Simulation summary

MoF₆ adsorbed on OH-terminated amorphous HfO₂ (6.7 OH nm⁻²), adsorbed without dissociation, 0.84/nm²
functional: RPA@PBEsol//r2SCAN+rVV10
remark: not checked against measurements; partly dissociated, with a bond stretched by over 18%; one small patch, and a learned potential made the glass; a bond of the surface opens
binding energy to the surface (negative if bound): -2.14 eV

amorphous Si3N4 with 4.3 NH2 and 4.3 NH per nm², bis(cyclopentadienyl)dihydridomolybdenum adsorbed on a full inhibitor layer of acetylacetone (enol) (bound by Hacac + NH2* → C5H7O2* + NH3; 3.4 per nm²), 1.16 nm² cell
functional: transition-state theory on rev-vdW-DF2//r2SCAN+rVV10
remark: not checked against measurements; one patch of a glass that a learned potential made; the slab has a lower form; with estimated vibrations
Arrhenius desorption activation energy of the intact molecule at 250 °C: 0.49 eV
log10 of the molecular desorption rate constant in s⁻¹ at 150 °C: 11.2
log10 of the molecular desorption rate constant in s⁻¹ at 250 °C: 12.3
log10 of the molecular desorption rate constant in s⁻¹ at 350 °C: 13.1

H₂O₂ adsorbed on the bare (0001) facet of Co, adsorbed without dissociation, 1.19/nm²
functional: rev-vdW-DF2
remark: at best metastable, as a reacted form is lower in r2SCAN+rVV10
shortest adsorbate–surface O–Co distance: 2.10 angstrom

HNMe2 adsorbed on bare Cu2O(111), adsorbed without dissociation, 0.81/nm²
functional: r2SCAN+rVV10
shortest adsorbate–surface N–Cu distance: 1.93 angstrom
largest change in C-N bond length on adsorption: 0.028 angstrom

Zn(acac)* → Zn* + acac* on the Ni(111) surface, acac: acetylacetonate
functional: rev-vdW-DF2
remark: this method puts whole depositions too far uphill
ΔrE for separately adsorbed species: 0.05 eV

CuAu-I ordered InGaAs2 in P-4m2, La migration by the interstitial mechanism, an ordered alloy, path: the lowest for long-range travel within one plane, charge +3
functional: DFT (PBEsol)
remark: not checked against measurements
diffusion energy barrier: 0.79 eV

rhombohedral indium gallium zinc oxide in R3m, Ag at the Ga position (Ag_Ga)
functional: DD-RSH-CAM
remark: a further charge may be stable
highest stable charge state: 0.00 e
minimum stable charge state: -2 e

gas-phase dissociative electron attachment e⁻ + Ta(SiMe3)Cl4 → TaCl4⁻ + SiMe3
functional: r2SCAN-D4//ωB97X-D3(BJ)
remark: not checked against measurements; a ground state's spin is unsure
0 K thermochemical limit for the reaction: 0.29 eV

orthorhombic calcium monosilicide in Cmcm, 0.2 atomic percent excess calcium
functional: RPBE + transition-state theory with r2SCAN vibrations
remark: the same calculation in r2SCAN missed its lab check on diffusion in compounds; a lower path may exist
local Arrhenius slope at 300 °C, as an activation energy, of the net-transport (not tracer) diffusivity of Si in the a direction: 2.20 eV
lg D of Si parallel to a at 100 °C, mass-transport diffusivity rather than tracer diffusivity, D in cm² s⁻¹: -36.4
lg D of Si parallel to a at 300 °C, mass-transport diffusivity rather than tracer diffusivity, D in cm² s⁻¹: -25.9
lg D of Si parallel to a at 400 °C, mass-transport diffusivity rather than tracer diffusivity, D in cm² s⁻¹: -23.0

gas-phase reaction Zn(OEt)2 + H2O → Zn(OH)(OEt) + EtOH
functional: ωB97M(2)//PBE0-D3(BJ)
remark: not checked against measurements
ΔH_298K for the reaction: -1.6 kJ/mol

CpH adsorbed on Si-terminated CoSi2(111)
functional: r2SCAN+rVV10//rev-vdW-DF2
remark: the same calculation in rev-vdW-DF2 missed its lab check
ΔE_ads (negative for stable adsorption): -1.39 eV
formation energy relative to CH₄(g) and H₂(g): 5.37 eV

clean NiAl(110), surface Al atom (bonded to 6 Ni and 4 Al, and to C of the adsorbate; level with the adsorbate-free surface's top heavy atom) beside reacted GaEt3 (split into C4H10Ga (on Al and Ni) and C2H5 (on Al and Ni)), surface coverage 1.08 nm⁻²
functional: PBEsol ΔSCF on r2SCAN+rVV10 geometries
remark: its lab check passed, but had no case like this; its calibration, in a metal, may not carry over; other products may be lower
binding energy Eb of the aluminum 2p3/2 level with respect to the Fermi energy after calibration to one experimental line: 72.52 eV

gaseous TaH2F3, name: trifluorodihydridotantalum
functional: ωB97X-D3(BJ)
Ta–H interatomic distance (central atom to ligand): 1.750 angstrom
minimum center–ligand bond length r(Ta–F): 1.853 angstrom
maximum Ta–F distance (central atom to ligand): 1.871 angstrom
smallest F–Ta–F bond angle: 98 degrees
∠(F–Ta–F)_max: 164 degrees
minimum bond angle θ(F–Ta–H): 86 degrees

the gas-phase reaction BH2Me → BHMe + H
functional: a collision-limit estimate on CCSD(T)//PBE0-D3(BJ)
remark: not checked against measurements
upper-bound log10 k(p→∞) at 200 °C, with k in s⁻¹: -31.4
upper-bound log10 k(p→∞) at 300 °C, with k in s⁻¹: -22.9
upper-bound log10 k(p→∞) at 400 °C, with k in s⁻¹: -17.0

polar orthorhombic (Pca21) HfO₂ with Sc on 9.38% of the cation sites and P on 9.38% of the cation sites, zero pressure, one Hf₂₆Sc₃P₃O₆₄ SQS
functional: r2SCAN meta-GGA
remark: not checked against measurements
orientationally averaged ε∞: 4.47

GeSi3 in P-4m2, interstitial Na, an ordered alloy
functional: DD-RSH-CAM
dNN(Na–Si) at q = +1: 2.53 angstrom

atomic Cl adsorbed on bare zinc-blende ZnS(110), coverage 0.82 per nm²
functional: r2SCAN+rVV10
remark: the gap nearly closes, so it's sensitive to the cell and method
q_ads (Bader, net): -0.54 e
shift in the local vacuum level above the surface upon adsorption: 0.55 eV
absolute net spin population of the adsorbate from Hirshfeld analysis: 0.18 μB

reaction SiH2SiH2* → 2 SiH2* on Si-terminated MnP-type RhSi(011) (axes b < a < c)
functional: r2SCAN+rVV10//rev-vdW-DF2
remark: the same calculation in rev-vdW-DF2 missed its lab check
ETS − EIS, with the adsorbed reactant as initial state: 0.52 eV

polar orthorhombic (Pca21) ZrO2 with Er on 12.5% of the cation sites and compensating vacancies on 3.12% of the O sites, stress-free, one quasi-random Zr28Er4O62 cell, single domain, axis 1 the long one and 3 along the polarization as counted from fluorite
functional: r2SCAN+rVV10
remark: not checked against measurements; a more distorted form of the stress-free polar phase is lower
stiffness matrix element C44: 71 GPa
stiffness matrix element C55: 69 GPa
stiffness matrix element C66: 101 GPa

Ga₂O₃ with an amorphous structure, O atom (bonded to 3 Ga at 1.85 to 1.98 Å) (the higher in coupling of 2 such), melt-quench model no. 4, without defects
functional: r2SCAN with semicore states
remark: such values missed their lab check; a learned potential made the glass
nuclear quadrupole coupling constant C_Q of ¹⁷O: 6.71 MHz

one Li atom on free-standing monolayer 1T-HfSe2 with one Se vacancy in the upper face, where it lands from above, in a periodic sheet of 47 atoms
functional: r2SCAN+rVV10
remark: the spin state depends on the k-mesh
highest occupied eigenvalue aligned to the electrostatic vacuum potential on the atom's side: -4.65 eV
energy of the lowest unoccupied state referenced to the atom-side vacuum level: -4.56 eV

reaction Mo((CH3)3CN)2(NH2)* → Mo((CH3)3CNH)((CH3)3CN)(NH)* on Mo/N-terminated β-Mo2N(001)
functional: harmonic transition-state theory on rev-vdW-DF2
remark: this method missed its lab check on barriers; the program warned about an electronic state
log10 k_fwd (s⁻¹) at 200 °C: 0.6
log10 k_fwd (s⁻¹) at 300 °C: 2.9
log10 k_fwd (s⁻¹) at 400 °C: 4.6
base-10 logarithm of the reverse reaction rate constant in s⁻¹ at 300 °C: 4.3

heavily niobium-doped In₂O₃ (Ia-3) with 6.25% indium-site substitution (1.9×10²¹ cm⁻³), r2SCAN cell dimensions of the dopant-free crystal, periodic neutral dopants on 6-coordinate sites with O ligands, local point group 2, spin-orbit effects excluded
functional: HSE06 on r2SCAN geometries
remark: not checked against measurements; another form is close in energy, and other methods may prefer it
mean energy of the second-lowest majority-spin Nb d level in the conduction band (above the valence band edge): 5.30 eV
bottom of the second-lowest majority-spin Nb d level in the conduction band (above the valence band edge): 5.21 eV
top of the second-lowest majority-spin Nb d level in the conduction band (above the valence band edge): 5.38 eV
filling of the second-lowest majority-spin Nb d level in the conduction band: 0.0 %
share on Nb of the second-lowest majority-spin Nb d level in the conduction band: 65 %

a Si dangling bond (backed by two C and one N) near the interface of nitrided SiO2 on 4H-SiC(11-20), 0.6 Å into the 4H-SiC from interface 1, total charge 0, reaction: Si-H → H in one of that atom's back bonds
functional: HSE06 + transition-state theory with a kT/h prefactor
remark: one path at one site in one model; the bonds that change differ from those named; this method missed its lab check
log10 of the zero-point-energy-corrected forward reaction frequency in Hz (s⁻¹) at 125 °C: -27.5
log10 of the zero-point-energy-corrected forward reaction frequency in Hz (s⁻¹) at 400 °C: -10.8
log10 kr (s⁻¹, ZPE-corrected, T = 125 °C): 6.4
log10 kr (s⁻¹, ZPE-corrected, T = 400 °C): 9.3